Ir2InSi2 [I4/mmm] / r²SCAN / interband ε2 (0.5 eV): 50 / interband ε2 (0.75 eV): 39 / interband ε2 (1 eV): 32 / interband ε2 (1.25 eV): 23 / interband ε2 (1.5 eV): 13 / interband ε2 (2 eV): 10
CoRuSi [P4/nmm] / r²SCAN / interband ε2 (0.5 eV): 86 / interband ε2 (0.75 eV): 44 / interband ε2 (1 eV): 35 / interband ε2 (1.25 eV): 33 / interband ε2 (1.5 eV): 25 / interband ε2 (2 eV): 20
OsYGeSi [P2₁/m] / r²SCAN / interband ε2 (3 eV): 14 / interband ε2 (5 eV): 11
PtIr₂Ti [P4/mmm] / r²SCAN / interband ε2 (3 eV): 40 / interband ε2 (5 eV): 8.0
Y₃Se₂S₂ [C2/m] / r²SCAN+rVV10 / interband ε2 (3 eV): 0.75 / interband ε2 (5 eV): 5.7
Cu6TiVSe8 [P-4m2] / r²SCAN / interband ε2 (0.5 eV): 2.0 / interband ε2 (0.75 eV): 0.43 / interband ε2 (1 eV): 0.72 / interband ε2 (1.25 eV): 1.7 / interband ε2 (1.5 eV): 1.9 / interband ε2 (2 eV): 5.5
Mg4Zn2Ga5 [P2/m] / r²SCAN / interband ε2 (3 eV): 9.0 / interband ε2 (5 eV): 2.3
inverse perovskite InSc₃C / r²SCAN / interband ε2 (3 eV): 16 / interband ε2 (5 eV): 9.9
Al₃RhSr₂ [P6₃/mmc] / r²SCAN / interband ε2 (3 eV): 11 / interband ε2 (5 eV): 5.6
Sn₄Ag₃MgCa₂ [P4̄m2] / r²SCAN / interband ε2 (0.5 eV): 40 / interband ε2 (0.75 eV): 27 / interband ε2 (1 eV): 22 / interband ε2 (1.25 eV): 20 / interband ε2 (1.5 eV): 16 / interband ε2 (2 eV): 16
Al₂Ir₂Co₂MnZr [P4̄m2] / r²SCAN / interband ε2 (0.5 eV): 18 / interband ε2 (0.75 eV): 17 / interband ε2 (1 eV): 18 / interband ε2 (1.25 eV): 20 / interband ε2 (1.5 eV): 19 / interband ε2 (2 eV): 21
Bi₄In₂MgBa₂ [C2/m] / r²SCAN+rVV10 / interband ε2 (0.5 eV): 17 / interband ε2 (0.75 eV): 13 / interband ε2 (1 eV): 11 / interband ε2 (1.25 eV): 11 / interband ε2 (1.5 eV): 13 / interband ε2 (2 eV): 20
Ag6Au5Zn [Immm] / r²SCAN / interband ε2 (3 eV): 5.0 / interband ε2 (5 eV): 4.3
Er6Zn23 [Fm-3m] / r²SCAN / interband ε2 (0.5 eV): 56 / interband ε2 (0.75 eV): 46 / interband ε2 (1 eV): 46 / interband ε2 (1.25 eV): 43 / interband ε2 (1.5 eV): 41 / interband ε2 (2 eV): 24
Zn₄Pt₂Y₃ [C2/m] / r²SCAN / interband ε2 (3 eV): 6.5 / interband ε2 (5 eV): 6.1
CoMg₂La₆N [I4/m] / r²SCAN / interband ε2 (0.5 eV): 63 / interband ε2 (0.75 eV): 45 / interband ε2 (1 eV): 27 / interband ε2 (1.25 eV): 21 / interband ε2 (1.5 eV): 22 / interband ε2 (2 eV): 16
Zn₂Ce [Imma] / r²SCAN / interband ε2 (3 eV): 8.9 / interband ε2 (5 eV): 7.4
Pd₂SrGe₂ [P4/nmm] / r²SCAN / interband ε2 (3 eV): 4.2 / interband ε2 (5 eV): 7.2
TaTiTe₄ [P2/m] / r²SCAN+rVV10 / interband ε2 (0.5 eV): 22 / interband ε2 (0.75 eV): 22 / interband ε2 (1 eV): 16 / interband ε2 (1.25 eV): 9.9 / interband ε2 (1.5 eV): 8.3 / interband ε2 (2 eV): 4.6
Sn₃Cu₂Y₂ [Cmcm] / r²SCAN / interband ε2 (3 eV): 18 / interband ε2 (5 eV): 7.6
PbAgTb [P6₃mc] / r²SCAN / interband ε2 (3 eV): 15 / interband ε2 (5 eV): 7.4
Sn₂Ti₆C [P3̄m1] / r²SCAN / interband ε2 (0.5 eV): 85 / interband ε2 (0.75 eV): 44 / interband ε2 (1 eV): 39 / interband ε2 (1.25 eV): 31 / interband ε2 (1.5 eV): 21 / interband ε2 (2 eV): 14
Ga₂Zn₃Ag₃ [C2/m] / r²SCAN / interband ε2 (3 eV): 11 / interband ε2 (5 eV): 3.0
NbTa₂Hf [Immm] / r²SCAN / interband ε2 (0.5 eV): 88 / interband ε2 (0.75 eV): 49 / interband ε2 (1 eV): 38 / interband ε2 (1.25 eV): 33 / interband ε2 (1.5 eV): 19 / interband ε2 (2 eV): 9.0